First-principles data

r²SCAN gives a neutral Pt-on-Al antisite in Pt2CuAl in P4/mmm (32-atom cell) a density of states within about 0.4 eV of the Fermi energy of 0.307 states/eV per atom.

r²SCAN+D3(BJ) gives rhombohedral Ag2RhCl6 in No. 148 a density of states within about 0.4 eV of the Fermi energy of 0.890 states/eV per atom.